According to Boltzmann equation in r2SCAN, Fe3Nb3C (space group Fd-3m) (temperature: 300) (remark: without scattering by electrons or spins; metallic, and in good metals electrons carry most of the heat; the lattice part leaves out scattering by electrons, so may be too high) has a mean κ_lat at T = 300 K obtained by solving the phonon Boltzmann equation with r2SCAN force constants of 16.70 W m-1 K-1, a lattice thermal conductivity along the least conductive direction at 300 K (BTE, r2SCAN) of 16.70 W m-1 K-1 and an anisotropy factor κ_lat(max)/κ_lat(min) at T = 300 K from the BTE with the r2SCAN meta-GGA of 1.00.